{"compound": "entrance-channel complex of the gas-phase CuI + HCl → CuHClI oxidative addition", "system": "multiplicity = 1", "method": "ωB97X-D3(BJ)", "entropy relative to the separated reactants at 298 K and 1 bar [J/(mol K)]": -113.5, "q_Hirshfeld (first reactant fragment) [e]": -0.20}
{"compound": "gas-phase dissociation Nb(NtBu)Br2 → NbBr2 + NtBu", "method": "PBE0-D3(BJ)//ωB97X-D3(BJ)", "remark": "not checked against measurements", "energy required to break the bond at T = 0 K [eV]": 5.25}